Calculated properties

With r²SCAN, we obtain for Ag₃Rb₃Sb₂ (space group R3̄m) a volume of 34.0 Å³ per atom.

Calculations on Ga₂TeSe (space group P6̄m2) (ε_[112̄0] = -2.4%, uniaxial) with r2SCAN+D3(BJ) yield a volume of 27.0 Å³ per atom.

Calculations on Al₄S₄TeSe (space group Cm) (biaxially strained by -1.5% in the (100) plane) with HSE06+D3(BJ) (remark: without LO-TO splitting) yield a highest zone-center phonon of 523 cm⁻¹.

With PET-OMat-S (machine-learned potential), we obtain for K3Na6As2P (space group Immm) (-1.5% biaxial strain in the (010) plane) (remark: without LO-TO splitting) a highest zone-center phonon of 200 cm⁻¹.

With r²SCAN, we obtain for SnSiGe₂ (space group Pm) a volume of 25.0 Å³ per atom.

Calculations on InLiSSe (space group I2₁2₁2₁) (ε_[100] = +1.5%, uniaxial) with r²SCAN (remark: without LO-TO splitting) yield a highest zone-center phonon of 350 cm⁻¹.

Calculations on In₂MgSeS₃ (space group P1) (ε_[100] = +3.6%, uniaxial) with HSE yield a calculated smallest direct gap of 2.725 eV.

With GGA-PBEsol, we obtain for MgZnTe2 (space group P-4m2) (-2.25% biaxial strain in the (001) plane) an energy relative to the unstrained cell of 5.008 meV/atom and a mean in-plane stress, positive in tension of -1.198 GPa.

With GW (G0W0@r2SCAN), we obtain for Zn₃Cd₂MgTe₆ (space group P3m1) a calculated smallest direct gap of 1.989 eV.

With GGA-PBEsol, we obtain for In₄Pd₃Ni (space group Im3̄m) a formation energy of -0.41 eV per atom.

Calculations on Zn₃CdTe₂S₂ (space group Amm2) with r²SCAN yield a density of 5.152 g/cm³, a mean distance to the nearest neighbour of 2.473 Å, a lattice constant a of 4.131 Å, a lattice constant b of 8.384 Å, a lattice constant c of 11.69 Å and a mean distance from S to its 4 nearest neighbours of 2.442 Å.

With HSE06+D3(BJ), we obtain for Hf₃SeS₅ (space group R3) an electron effective mass of 0.55 electron masses.

With HISS, we obtain for IrNaTe₂ (space group P3̄m1) a lowest optical phonon at the zone centre (negative if imaginary) of 108.7 cm⁻¹.

With GGA-PBEsol, we obtain for MgLu2GeO6 (space group R-3) (remark: without LO-TO splitting) a highest zone-center phonon of 699 cm⁻¹.

Calculations on β-Nb₂N with rMS-RPBEl yield a volume of 13.4 Å³ per atom.

With r2SCAN+rVV10, we obtain for AlTi (space group Pnma) a density of states within about 0.2 eV of the Fermi level of 0.559 states/eV per atom.

With AM05, we obtain for ZnCd₃S₄ (space group P4̄3m) (at 1.5 GPa) a volume of 22.8 Å³ per atom.

With LDA, we obtain for MgBeGe2As4 (space group I-4) (on the lattice of MgBeGe2P4) a calculated smallest direct gap of 0.860 eV.

With r²SCAN, we obtain for Cd₃ZnSSe₂Te (space group P1) an electron effective mass of 0.11 electron masses.

Calculations on AlRbPH (space group P6₃mc) with PBEsol on HSE06 bands with spin–orbit coupling yield an electron mobility at 300 K (mean over directions) of 91.01 cm²/(V s), an electron mobility at 300 K (in the basal plane) of 115.7 cm²/(V s), an electron mobility at 300 K (along c) of 41.69 cm²/(V s), a hole mobility at 300 K (mean over directions) of 15.57 cm²/(V s), a hole mobility at 300 K (in the basal plane) of 23.00 cm²/(V s) and a hole mobility at 300 K (along c) of 0.701 cm²/(V s).

With r²SCAN, we obtain for HfYSbO₆ (space group P312) a lowest optical phonon at the zone centre (negative if imaginary) of 89.78 cm⁻¹, a mean electronic relative permittivity of 3.832, a long-wavelength refractive index (mean over directions) of 1.958 and a birefringence (extraordinary less ordinary index) of -0.158.

With GGA-PBEsol, we obtain for PbSnGe₂ (space group Pmc2₁) (biaxially strained by -0.8% in the (001) plane) a volume of 29.6 Å³ per atom.

Calculations on Ru3Al5 (space group P4mm) with GGA-PBEsol yield a volume of 14.6 Å³ per atom.

With LDA, we obtain for Ca₄As₂BrI (space group R3̄m) (in the unit cell of Sr₄As₂BrI) a calculated smallest direct gap of 1.742 eV.